DFT results

Task: estimate the r2SCAN+rVV10 result for the band of the symmetric C-H stretch of CH3 bonded to C (one mode per cell) at the reacting site after the step OH* + EtSH → SEt* + H2O on hydroxylated (-111) face of monoclinic-phase HfO2 with singly coordinated OH at 2.3 nm⁻² and bridging OH at 2.3 nm⁻² (1.3 nm² surface cell) (remark: not checked against measurements; the product may have lower forms).
Answer: infrared intensity (per cell, field normal to the surface) 1.7 km/mol

Q: What does r2SCAN+rVV10//rev-vdW-DF2 give for HCHO(a) → HCO(a) + H(a) on the Si-terminated (111) face of NiSi2 (remark: the same calculation in rev-vdW-DF2 missed its lab check)?
A: The activation barrier from the adsorbed reactant is 1.35 eV and the energy of the transition state relative to the gas-phase reactant is -0.26 eV.

Task: estimate the optB88-vdW//rev-vdW-DF2 result for *CHNH → *CNH + *H on the Co/Si-terminated CoSi2(110) facet (remark: not checked against measurements).
Answer: reaction energy (each species adsorbed separately) 0.87 eV

Q: What does HSE06 give for the complex formed by a H interstitial and interstitial O in sapphire (Al2O3) (charge 0, spin 1/2, about C1 symmetry, nucleus: O with 2 Al at 1.80 to 1.89 Å and 1 O at 1.86 Å, part of the defect and with the most spin) (remark: this charge is never the stable one)?
A: The isotropic ¹⁷O hyperfine coupling a is -66.5 MHz, the axial ¹⁷O hyperfine coupling b (A∥ = a + 2b) is -104 MHz, the quadrupole coupling eQVzz/h of ¹⁷O is -8.20 MHz, the field-gradient asymmetry η is 0.66, the net spin on the atom (in its Voronoi cell) is 0.596 electrons and the net s spin on the atom (in its PAW sphere) is 0.012 electrons.

Task: estimate the r2SCAN result for F at a vacancy trap on the Sc sublattice of cubic ScAl (Pm-3m, #221) (2 Al and 3 Sc around the fluorine atom).
Answer: Bader charge of F -1.03 e and Bader volume of F 11.7 Å³

Task: estimate the PBEsol on rescaled r2SCAN geometries result for cleavage on the (001) plane of NbAl3 (I4/mmm) (D022 structure, cut between atomic planes 2.14 Å apart, with Al outermost on one side and Nb and Al on the other) (remark: not checked against measurements).
Answer: rigid work of separation (both faces together, unrelaxed) 4.68 J/m² and peak traction (in rigid separation, estimated at r2SCAN's peak opening) 29.3 GPa

Q: What does r2SCAN give for a free-standing [100] nanowire (d = 1 nm) of tetragonal CuAl2 (I4/mcm, #140) (33 atoms per unit cell, composition Al22Cu11) (remark: not checked against measurements; partly reconstructed from the ideal cut)?
A: The excess energy over the bulk crystal (0 K) is 0.515 eV/atom and the excess energy per nominal surface area (0 K) is 1.44 J/m².

Q: What does r2SCAN+rVV10//rev-vdW-DF2 give for SiICH3 adsorbed on the Si-terminated C54 TiSi2(111) surface (remark: the same calculation in rev-vdW-DF2 missed its lab check)?
A: The formation energy (against CH4(g), SiH4(g), HI(g) and H2(g)) is -1.17 eV.

Q: What does optB88-vdW//rev-vdW-DF2 give for β-Nb2N (remark: not checked against measurements)?
A: The harmonic enthalpy of formation at 298 K (from solid Nb and N2 gas at 1 bar) is -1.025 eV/atom.

Q: What does DD-PBE0 on HSE06 geometries give for the complex formed by N at the O position and a H interstitial in beta-Ga2O3 (charge +1, spin 1/2, on the O site with 3 Ga at a mean 1.87 Å, about C1 symmetry, nucleus: Ga with 5 O at 1.95 to 2.11 Å and 1 N at 1.96 Å, 1.96 Å from the atom with the most spin) (remark: this charge is never the stable one; the sign means little, as η is near 1)?
A: The quadrupole coupling eQVzz/h of ⁶⁹Ga is -21.6 MHz.

Task: estimate the rev-vdW-DF2//r2SCAN+rVV10 result for an inhibitor layer of pyridine (bound by pyridine → pyridine*) on bare (0001) face of ruthenium (surface cell area 1.57 nm²) (remark: r2SCAN+rVV10 missed its lab check on layers' densities and losses).
Answer: saturation coverage (until sites run out or further molecules gain over 1.1 eV less than the first) 2.5 molecules per nm²

Task: estimate the RPBE//rev-vdW-DF2 result for cyclo[C(CH2CH3)CH2CH2CH2CH2CH2]* → cyclo[C(CH2CH3)CH2CH2CH2CH2CH]* + H* on Mo(110) (remark: not checked against measurements).
Answer: reaction energy (each species adsorbed separately) -0.54 eV